Simulation summary

r2SCAN+rVV10 gives AuCs3Te2 in Ibam a net magnetic moment μ of 0.0 μB per atom. r2SCAN+rVV10 gives FeRbSe2 in Immm a net magnetic moment μ of 0.0 μB per atom. r2SCAN+rVV10 gives NaMo3S3 in P63/m a net magnetic moment μ of 0.0 μB per atom. r²SCAN gives SrCaPd2H4 in P4/mmm a net magnetic moment μ of 0.0 μB per atom. r²SCAN predicts that GaCaSiH in P4/nmm has a net magnetic moment μ of 0.0 μB per atom. r²SCAN gives Os7RuTcC in P3m1 a net magnetic moment μ of 0.0 μB per atom. r2SCAN+rVV10 predicts that BaH2 in P4/nmm has a net magnetic moment μ of 0.0 μB per atom. r2SCAN+rVV10 predicts that Ac2SrTe3 in Immm has a net magnetic moment μ of 0.0 μB per atom. r2SCAN+rVV10 gives BiZr in Pm-3m a net magnetic moment μ of 0.0 μB per atom. r2SCAN+rVV10 predicts that marcasite-type RuAs2 in Pnnm has a net magnetic moment μ of 0.0 μB per atom. r²SCAN gives VLiCs2O4 in Cmc21 a net magnetic moment μ of 0.0 μB per atom. r2SCAN+U predicts that Ni3ZnO6 in R3 has a net magnetic moment μ of 0.2 μB per atom. r2SCAN+rVV10 predicts that CaAg2SnPo4 in I-42m has a net magnetic moment μ of 0.0 μB per atom. r²SCAN gives Ag2KAs in Pmmn a net magnetic moment μ of 0.0 μB per atom. GGA-PBE gives Sc3Zr2Bi3 in P63/mcm a net magnetic moment μ of 0.0 μB per atom. r²SCAN gives Ir3Nb3As4 in R3m a net magnetic moment μ of 0.0 μB per atom.